Calculated properties

r2SCAN+rVV10 with PBEsol's Born charges and ε∞ run on RP-phase Sr4Ti3O10 co-doped with 1 La and 1 Na at the Sr site per 2 f.u., lowest-energy configuration located, stress-free, space-group symmetry P1, ideal Ruddlesden-Popper axes with a ≤ b, clamped single domain at 0 K (remark: this method missed its lab check; the Ruddlesden-Popper cell can't hold tilts that may lower it; the cell is polar, so this may be a frozen ferroelectric's response; its force constants are noisier than usual) finished: ⟨εs⟩ = 108, static κ along the a axis = 169, static dielectric constant along b = 129, c-axis static κ = 25.9